First-principles data

Within PBEsol, the (010) facet of Sr₂AgGe₂ in C2/m (slab thickness = 9.3 Å) is found to have a γ_surf of 0.92 J/m².

Mn₂Fe₅Co in R3m was studied in r2SCAN, where its N(E) within ~0.2 eV of EF equals 1.482 states/eV per atom, its modulus of rigidity (Hill average) equals 171.1 GPa, its VRH Young's modulus equals 433.9 GPa, its C11 equals 596.7 GPa, its C12 equals 198.8 GPa and its C13 equals 139.9 GPa.

Within HSE06, a neutral vacancy on the Y sublattice (V(Y)) in Y₂Sc₄InN₇ in R3̄m (42-atom supercell, elemental reference states) (remark: doubtful: it includes the strain energy of another functional's geometry) is found to have a defect formation energy of 9.70 eV.

The (11-20) surface of CuAlSe2 in R3m (11.9 Å film) was studied in rMS-RPBEl, where its valence band maximum below the vacuum level equals 4.69 eV.

Within HSE06, the (110) surface of Zr5RuFe4 in P4/mmm (4.5 Å film) is found to have a N(E) within ~0.2 eV of EF of 0.667 states/eV per atom, a spin polarization near the Fermi level of -42.33 % and a highest spin moment of any atom of 2.738 μB.

HfTa₅Mo₆ in Immm was studied in PBEsol, where its Debye temperature derived from elastic moduli equals 296.1 K.

A neutral Ru-on-Li antisite (Ru(Li)) in LiSr₂RuO₆ in Fm3̄m (40-atom host supercell) was studied in r2SCAN, where its average displacement of first-nearest-neighbor atoms away from the defect site equals -0.067 Å and its max. displacement of host atoms equals 0.102 Å.

Within HSE06, a neutral vacancy on the Pd sublattice (V(Pd)) (10-fold site) in a sheet of Pd₅SnTe₂ (32-atom host supercell) is found to have a N(E) within ~0.4 eV of EF of 0.352 states/eV per atom.

Cd substituting for In in InSn in P-6m2 (1 in 18) was studied in r2SCAN, where its average distance from the impurity site to the 12 nearest atoms equals 3.321 Å and its volumetric strain based on volume per atom equals -0.337 %.

Within r2SCAN, CaAuSb in P6₃mc is found to have a N(E) within ~0.2 eV of EF of 0.053 states/eV per atom.

Within PBEsol, the (100) facet of NbFeNi₂ in I4/mmm (slab thickness = 3.6 Å) is found to have a net magnetic moment μ of 0.39 μ_B/atom.

Within PET-OMAD-S (machine-learned potential), the (110) facet of NaAgC₂ in P4/mmm (slab thickness = 13.1 Å) is found to have a γ_surf of 0.16 J/m².